First-principles data

[the mean of r2SCAN and BEEF-vdW] O/Ru(0001) (ε = +1%): energy of adsorption of oxygen at 1/4 ML surface coverage = -2.93 eV, differential O chemisorption energy (1/4 → 1/2 ML) = -2.29 eV, differential O adsorption energy from 1/2 to 1 ML = -1.75 eV, adsorbate-induced work function change at 1/4 ML = 0.25 eV, vertical vibrational frequency of oxygen at a coverage of 1/4 monolayer = 466 cm-1, energy change ΔE for reversing the order of the top two layers beneath an oxygen adlayer = 0.00 eV atom⁻¹
[the mean of r2SCAN and BEEF-vdW] +3%-strained Fe(1 ML)/Ni(111) surface with adsorbed oxygen: energy of adsorption of oxygen at 1/4 ML surface coverage = -3.36 eV, vertical vibrational frequency of oxygen at a coverage of 1/4 monolayer = 504 cm-1, energy change ΔE for reversing the order of the top two layers beneath an oxygen adlayer = 0.21 eV atom⁻¹
[r2SCAN (cutoff ev: 450, free layers: 2, k points: 12, layers: 4)] O/Re(0001) (ε = -0.4%): energy of adsorption of oxygen at 1/4 ML surface coverage = -3.81 eV, adsorbate-induced work function change at 1/4 ML = 0.11 eV
[the mean of r2SCAN and BEEF-vdW] oxygen adsorbed on Pt(111) with a subsurface Ag layer: energy of adsorption of oxygen at 1/4 ML surface coverage = -1.04 eV, vertical vibrational frequency of oxygen at a coverage of 1/4 monolayer = 458 cm-1, energy change ΔE for reversing the order of the top two layers beneath an oxygen adlayer = 0.38 eV atom⁻¹